InGaZnO4 (space group R3m) doped with 3.1×10²¹ cm⁻³ Hf on 25% of the Ga sites, crystalline, separate Ga and Zn layers, periodic dopants (q = 0), undoped r2SCAN cell, w/o SOC by DFT (r2SCAN) (remark: the same calculation in HSE06 missed its lab check) => calculated ΔEg (undoped host, same electron density, jellium background) -0.003 eV, increase in the optical gap ΔEg,opt (undoped host, equal electron density in jellium) 1.999 eV, electron optical effective mass (undoped host, same electron concentration, jellium background) 0.656 mₑ, intraband plasma frequency of the pure host at equal electron doping with a homogeneous neutralizing background 2.54 eV
PdSn3 (space group Cmce, #64), crystal structure from r²SCAN, cell edges b, c, a in order of increasing length by DFT (r2SCAN) => ρ₀λ product along a (constant mean free path approximation) 17.7 ×10⁻¹⁶ Ω m², ρ₀λ product along b (constant mean free path approximation) 18.1 ×10⁻¹⁶ Ω m², c-axis ρ₀λ figure of merit in the constant-mean-free-path approximation 20.2 ×10⁻¹⁶ Ω m², ρλ (constant λ, from direction-averaged σ) 18.6 ×10⁻¹⁶ Ω m²
H–O bond scission of OH* to H* + O* over Mo(110) by harmonic transition-state theory on RPBE//rev-vdW-DF2 => 200 °C forward rate constant, log10(k/s⁻¹) 8.1, 300 °C forward rate constant, log10(k/s⁻¹) 9.0, 400 °C forward rate constant, log10(k/s⁻¹) 9.7, log10(k_rev/s⁻¹) at 300 °C, per site at unit coverages -1.4
organosilicate glass (SiCOH) with two methyl groups to three Si (modelled as Si27C18O45H54), reaction Si-CH3 + HCl → Si-Cl + CH4 of one molecule with one Si-CH3 bond, at one 1.84 Å bond picked as typical, with the attacked Si bonded to 3 O and 1 C, and the leaving C to 3 H and 1 Si at angles of 107°, 112° and 113° to the bond, in the product by r2SCAN+rVV10 (remark: the glass is a bond-switching model) => d(Si–Cl) between the attacked atom and the Cl from the molecule 2.04 Å
cubic boron phosphide, Be_B, charge state -1, free-carrier scattering neglected, defect concentration 1 × 10²⁰ cm⁻³ by PBEsol (partly with r2SCAN force constants) + T-matrix and Boltzmann transport (remark: the same calculation in r2SCAN missed its lab check on dopants that give free carriers) => κ_lat at 300 K with the defects modeled as pure mass disorder 494 W m-1 K-1, lattice thermal conductivity at 300 K with defect scattering from force-constant changes only 340 W m-1 K-1
InGaZnO4 (amorphous, low density, 5.53 g/cm³), O atom (bonded to 2 In and 1 Zn; 3.54 Å from the defect) at interstitial H (charge -1; as a hydroxyl; nearest metals Ga at 2.6 Å, Ga at 2.7 Å, Zn at 2.8 Å, In at 2.9 Å and In at 3.0 Å) by DFT (r2SCAN) (remark: such values missed their lab check; a learned potential made the glass; metals trap two of the electrons, and in HSE06 such forms are almost never as stable as charge +1; includes a lasting rearrangement of the glass) => C_Q (e²qQ/h) of ¹⁷O 3.73 MHz, EFG asymmetry parameter η 0.49
loss of one Br atom from adsorbed Al(C2H5)Br2 to the surface, forming Al(C2H5)Br* and Br*, on Al-terminated Al3Ti(110) by optB88-vdW//rev-vdW-DF2 (remark: the same calculation in rev-vdW-DF2 missed its lab check; the top lies below the separated reactants or products) => forward activation barrier from the adsorbed reactant 0.11 eV, ETS − E(gas-phase reactant) -1.82 eV
clean Cu(110) surface after uptake of 2.8 F atoms/nm², 0.72 nm² surface cell by r2SCAN+rVV10 (remark: from a provisional projection) => mean ICOHP of the intact Cu–Cu back bonds before modification, for surface Cu bonded to 1 F of the added atoms -0.93 eV, ICOHP_avg,after of retained Cu–Cu back bonds for surface Cu coordinated by 1 added F -0.83 eV
clean TiN(100), surface Ti atom (bonded to 5 N, and to O and Mo of the adsorbate; 0.1 Å above the adsorbate-free surface's top heavy atom) beside the adsorbed product of the step MoO2Cl2 → MoO2Cl* + Cl*, adsorbed at a surface density of 0.86 × 10¹⁴ per cm² by r2SCAN ΔSCF on r2SCAN+rVV10 geometries (remark: its lab check passed, but had no case like this; the product may have lower forms) => XPS chemical shift of Ti 2p3/2 from the substrate component 0.12 eV, Ti 2p3/2 BE shift from the substrate line (initial-state part only) -0.15 eV, relaxation contribution to the Ti 2p3/2 chemical shift with respect to the substrate peak 0.27 eV
Si(111) with 100% of its topmost atoms present as Si–H (one H each), band of the bend of SiH bonded to three Si (2 modes per cell) at the reacting site before the step Si-H* + HfCl4 → Si-HfCl3* + HCl, cell area 1.2 nm² by DFT (PBEsol) (remark: not checked against measurements) => infrared intensity I⊥ (per cell, field perpendicular to the surface plane) 0.0 km/mol
O_i near the a-Al2O3/a-InGaZn4O7 interface, depth of 2.5 Å in amorphous InGaZn4O7 from interface 2, 3 In neighbor(s) in charge state 0, 3 In neighbor(s) in charge state -2 by hybrid DFT (HSE06) (remark: one site in one model) => net spin magnetic moment in charge state -2 0.00 Bohr magnetons, O–In bond length, the shortest bond of the O atom, in charge state -2 2.065 Å, IAO charge of the O atom, charge state -2 -0.87 e
gaseous TaMe3, name: trimethyltantalum by PBE0-D3(BJ)//ωB97X-D3(BJ) (remark: not checked against measurements; a ground state's spin is unsure) => vertical ionization energy 6.31 eV, adiabatic ionization energy 6.06 eV, vertical electron affinity 0.11 eV, adiabatic electron affinity (EA_a) 0.24 eV, VDE (anion) 0.41 eV
Nb,N-codoped polar orthorhombic Hf0.5Zr0.5O2 (Pca2₁) with Nb on 6.25% of cation sites and N on 3.12% of anion sites, zero stress, one Hf15Zr15Nb2O62N2 special quasirandom structure (SQS) by r2SCAN+rVV10 (remark: not checked against measurements) => unit-cell parameter a 5.251 Å, unit-cell parameter b 5.029 Å, unit-cell dimension along the c axis 5.062 Å
hydrogenated a-SiC containing 42 atom % H (Si40C44H60 supercell), reaction Si-C + HF → Si-F + H-C of one molecule with one Si-C bond, for cleavage of one typical Si–C bond of length 1.95 Å, Si center bound to 1 H and 3 C, departing C bound to 4 Si, angles at C of 108°, 109° and 110° to the bond by transition-state theory on r2SCAN+rVV10 (remark: not checked against measurements; the glass is a bond-switching model; may be several orders of magnitude too high; the highest of 2 saddles; a higher saddle may lie on the way; no tunnelling or back reaction) => log₁₀ of the elementary-step rate constant in s⁻¹ once the molecule has reached the bond, at 25 °C -21.1, base-10 logarithm of the per-bond reaction rate in s⁻¹ under equilibrium with the gas phase (p = 1 bar, T = 25 °C) -26.3
AlN(10-10), with one NH2 on each top Al and one H on each top N, C atom (in C3H9AlNO; bonded to H, O and 2 C) of the adsorbed product of the step N-AlMe(OiPr)* + NH3 → N-Al(NH2)(OiPr)* + CH4 (earlier: AlMe2(OiPr) monomer binds at N-H and loses Me as CH4), coverage 1.08 per nm² by PBEsol ΔSCF on r2SCAN+rVV10 geometries (remark: its lab check passed, but had no case like this; the product may have lower forms) => BE(C 1s) relative to E_vac of the surface prior to adsorption (single-line experimental calibration) 290.91 eV
Co3C (space group Pnma) by rev-vdW-DF2 => shortest Co-Co interatomic distance 2.405 Å, shortest C-C interatomic distance 3.000 Å, closest C-Co contact 1.915 Å
the reaction C2H6* → C2H5* + H* on Si/Ti-terminated Ti5Si3(0001) by RPBE//rev-vdW-DF2 (remark: not checked against measurements; the program warned about an electronic state; its magnetic state may differ from rev-vdW-DF2's) => energy of reaction with all species adsorbed separately -1.34 eV
gaseous Rh2(C14H18)(CO)4 (C14H18 has SMILES CC1=C(C)C2=C(C)C(C)=C(C)C2=C1C), from the crystal with space group P21/c, 4 formula units per primitive cell by r2SCAN on an unrelaxed geometry taken from a crystal => energy of the S = 1 state relative to the S = 0 state 197 kJ/mol, energy of the S = 2 state relative to the S = 0 state 501 kJ/mol, energy of the S = 3 state relative to the S = 0 state 846 kJ/mol
the aqueous cleavage of the Si-N bond of Si(NH2)2(OH)-N(SiH3)2 (a cluster model of silicon nitride) by HF2⁻, 3 further explicit waters, etchant at 1 mol/L, associative path by ωB97M-V/C-PCM//B3LYP-D4 (remark: this method missed its lab check; the change with temperature is unreliable; probably overstates the barrier, as another protonated group would leave first; ωB97M-V's Si-N barriers are far below those from measured etch rates) => log10 of the Eyring rate constant per bond (s⁻¹) at 80 °C and 1 M etchant 2.6
(101)-oriented α-cristobalite SiO2 with 4.9 × 10¹⁴ surface F atoms/cm², C atom (bonded to H and 2 C; one of 3 alike) of intact adsorbed pyridine, adsorbed at a surface density of 0.61 × 10¹⁴ per cm² by r2SCAN+rVV10 => C–H bond length 1.08 Å, minimum C–C bond length 1.38 Å, maximum C–C bond length 1.39 Å, height along the surface normal, measured from the adsorbate-free slab's topmost heavy atom 2.2 Å
isolated neutral He–F atom pair, lowest-energy electronic solution found, vs. two non-interacting atoms by scalar-relativistic PBE0 (remark: not checked against measurements) => interaction energy ΔE_int at 0.05 Å 3830.6 eV, interaction energy ΔE_int at 0.07 Å 2469.5 eV, interaction energy ΔE_int at 0.1 Å 1502.0 eV, interaction energy ΔE_int at 0.125 Å 1073.7 eV, interaction energy ΔE_int at 0.15 Å 798.8 eV, interaction energy ΔE_int at 0.2 Å 473.3 eV
antipolar orthorhombic ZrO2 (Pbca) with 12.5% of the cations replaced by Ga and 6.25% of the anions by F, zero stress, one Zr28Ga4O60F4 special quasirandom structure (SQS) by DFT (r2SCAN) (remark: not checked against measurements) => relative energy with respect to the ferroelectric Pca2_1 phase 19.1 meV per formula unit
clean ruthenium (0001) surface, RuO4 adsorbed on a full inhibitor layer of trichloro(propyl)silane (bound by Si(nPr)Cl3 → SiC3H7Cl* + 2 Cl*; 1.3 per nm²), less one molecule per cell,, 1.57 nm² supercell by rev-vdW-DF2//r2SCAN+rVV10 (remark: not checked against measurements) => ΔE_ads for the molecularly adsorbed state (negative = stable) -4.19 eV
gas-phase reaction RhHI2 → RhI + HI by transition-state theory on ωB97M-V//PBE0-D3(BJ) (remark: not checked against measurements; the saddle lies below the separated products; unsure, as CCSD(T) disagrees; a ground state's spin is unsure; spin-orbit coupling is treated only roughly; spin-contaminated; the program warned about an electronic state; the products need a change of spin) => decadic logarithm of k∞ in s⁻¹ at a temperature of 200 °C 2.0, decadic logarithm of k∞ in s⁻¹ at a temperature of 300 °C 4.5, decadic logarithm of k∞ in s⁻¹ at a temperature of 400 °C 6.0
Al3Li (space group Pm-3m), Li on Al's site by PBEsol + dilute-defect thermodynamics (remark: not checked against measurements) => E_f^eff (300 °C, stoichiometric) 0.25 eV, effective defect formation energy E_f,eff from the local Arrhenius slope of concentration at 300 °C, off-stoichiometric with 0.2 at.% excess Al 0.31 eV, effective defect formation energy E_f,eff from the local Arrhenius slope of concentration at 300 °C, off-stoichiometric with 0.2 at.% excess Li 0.19 eV
O vacancy with 2 added H atoms near the amorphous Al2O3/amorphous InGa3Zn2O8 interface, a-InGa3Zn2O8 side of interface 2, d = 0.8 Å by DFT (r2SCAN) (remark: one site in one model; a lower structure may be missing; the passivant doesn't stay bonded at the defect; not checked against measurements) => ΔE_pass relative to H2 molecules, EF at mid-gap of a-InGa3Zn2O8 (negative = exothermic) -2.80 eV
formation of SiH3(NH2) and Si(OH)(NH2)3 from NH3 and Si(OH)(NH2)2(NHSiH3) in aqueous solution, undissociated solutes at 1 mol L⁻¹ in pure water, no explicit solvent molecules by LC-ωPBE-D3(BJ)/SMD//B3LYP-D4 (remark: checked against only a few measurements) => Gibbs free energy change for the reaction at 25 °C 11.9 kJ/mol
amorphous indium gallium zinc oxide with an atomic ratio of In:Ga:Zn = 5:1:6, In atom (bonded to 5 O; 2.61 Å from the defect) at an O vacancy holding one H (charge -1; as H on metal; the missing O was bonded to 2 In and 2 Zn; nearest metals In at 1.6 Å, In at 1.9 Å, In at 2.5 Å, Zn at 2.5 Å and Zn at 2.8 Å) by HSE06 on r2SCAN geometries (remark: such values missed their lab check, which had only other elements; a learned potential made the glass; it may ionize in a larger cell; metals trap two of the electrons, and in HSE06 such forms are almost never as stable as charge +1; includes a lasting rearrangement of the glass) => ¹¹⁵In quadrupole coupling C_Q (eQV_zz/h) -171 MHz
an isolated pair of neutral I and Ir atoms, lowest electronic state found, head-on collision, by centre-of-mass energy by scalar-relativistic Hartree-Fock (remark: not checked against measurements) => apsis of the collision at 300 eV 1.024 Å, apsis of the collision at 1000 eV 0.766 Å, apsis of the collision at 3000 eV 0.564 Å
zinc-blende GeSi (space group F-43m), Se on Ge's site, ordered model, charge +1, 1 unpaired electron by DFT (r2SCAN) => smallest eigenvalue of the on-site force-constant matrix of Se 5.3 eV/Å², intermediate principal value of the onsite force-constant tensor Φii of the selenium atom 5.3 eV/Å², on-site force constant of Se along the stiffest direction 6.8 eV/Å²
the gas-phase dissociation Mo(iPrCp)H2 → Mo(iPrCp)H + H by r2SCAN-D4//ωB97X-D3(BJ) (remark: not checked against measurements; a ground state's spin is unsure) => ΔE_diss(0 K) 2.83 eV
elementary step Ta(CH3O)2(ad) → Ta(CH3O)(ad) + CH3O(ad) on ε-TaN(10-11) terminated by N atoms by RPBE//rev-vdW-DF2 (remark: this method puts whole depositions too far uphill) => energy of reaction with all species adsorbed separately 0.02 eV